1. La$_{2}$Al$_{2}$Sn (P4/mbm), (201) face: r²SCAN (remark: on (201), with the saddle 0.06 eV below the gas) ΔE‡_diss from NH$_{3}$(g) (r²SCAN) 0.00 eV
2. MgAl$_{2}$C$_{2}$ (P3m1): r²SCAN density 2.77 g/cm³, cohesive energy 4.78 eV/atom
3. Ba$_{3}$TiIrO$_{7}$ (Cmcm): r²SCAN modulus of rigidity (G) 64 GPa, E-modulus 165 GPa
4. Li$_{4}$TiS$_{4}$ (I-42m): HSE calculated band gap 3.45 eV
5. CrOCl (Pmmn), (001) surface: r²SCAN+U+rVV10 surface energy per unit area 0.13 J/m2
6. Li$_{4}$Ge$_{2}$O$_{5}$ (Cm), spin polarization neglected: HSE calculated E$_{g}$^dir 4.85 eV, density 3.34 g/cm³
7. La5Ru19Sb12 (P-62m): r²SCAN density 9.68 g/cm³, energy relative to competing phases 179 meV per atom, cohesive energy 5.05 eV/atom, total density of states (TDOS) at E$_{F}$ 0.70 per eV per atom
8. Cu$_{18}$Sc$_{17}$SbO$_{36}$ (P-3m1): r²SCANh enthalpy of formation -2.53 eV/atom
9. Cd$_{2}$GeS$_{4}$ (I-4): the study of doping limits (r²SCAN, against HSE06's band edges) p-type pinning level E$_{pin}$ − E$_{VBM}$ 0.88 eV, n-type dopability limit below the conduction-band minimum (CBM) 0.20 eV
10. MgSn2O5 (Cmcm): r²SCAN density 5.47 g/cm³, energy relative to competing phases 57 meV per atom, cohesive energy 4.87 eV/atom
11. monoclinic FeGe, (100) face: RPBE ΔE_O (RPBE) 0.135 eV
12. BaTi$_{4}$O$_{9}$ (Pmmn): r²SCAN bulk modulus B$_{0}$ 154 GPa
13. Sc$_{2}$Ag$_{2}$Zn$_{15}$ (R-3m), (0001) face: r²SCAN (remark: on the ScZn3 side of (0001), C next to Sc, H to Sc and Zn) r2SCAN E$_{act}$ for CH$_{4}$_ads dissociation 1.12 eV, ΔE‡_diss from CH$_{4}$(g) (r²SCAN) 0.983 eV, transition-state (TS) energy for CH$_{4}$ splitting at the r2SCAN level 0.98 eV
14. double perovskite La$_{2}$MgGeO$_{6}$: r²SCAN density 6.66 g/cm³, energy relative to competing phases -22 meV per atom, cohesive energy 6.17 eV/atom
15. Sr$_{2}$Ga$_{3}$ (Cmcm), (010) face: RPBE (remark: on (010), next to Sr) dissociative adsorption barrier of gas-phase H$_{2}$ (RPBE) 0.457 eV, RPBE transition-state energy for H$_{2}$ dissociation 0.46 eV
16. SmCoSi$_{2}$ (Cmcm): r²SCAN density 6.61 g/cm³, energy relative to competing phases 6 meV per atom, total density of states (TDOS) at E$_{F}$ 0.46 per eV per atom
17. Ti$_{4}$GeN$_{3}$ (P6$_{3}$/mmc), neutral nitrogen vacancy: r²SCAN M$_{tot}$(with vacancy) − M$_{tot}$(pristine) 0.00 μB
18. MgPd6In (I4mm), (114) surface: r²SCAN (remark: on the first side of (114), next to Mg and Pd) r2SCAN final-state (FS) energy of H$_{2}$S split into neighbouring adsorbates -1.44 eV
19. CsAu$_{2}$Bi$_{2}$ (C2/m), (001) face: r²SCAN+rVV10 vacuum work function 1.90 eV
20. Ti$_{3}$ZnN (Cmcm), (010) face: r²SCAN vacuum work function 4.00 eV
21. Li2O (Fm-3m): r²SCAN bulk modulus B$_{0}$ 87 GPa; vs expt.: bulk modulus 90 GPa (anti-fluorite)
22. Ta2NiP (P21/m), (11-2) surface, no spin: r²SCAN surface energy per unit area 2.22 J/m2
23. Bi$_{2}$WO$_{6}$ (Aea2), (111) face: r²SCAN surface energy per unit area 0.67 J/m2
24. GeS$_{2}$ (I-42d): an optimally tuned hybrid (PBE-based) optimally tuned α$_{SR}$ 27.8 %, quadratic spread of the Wannier function used to tune the functional 1.92 Å²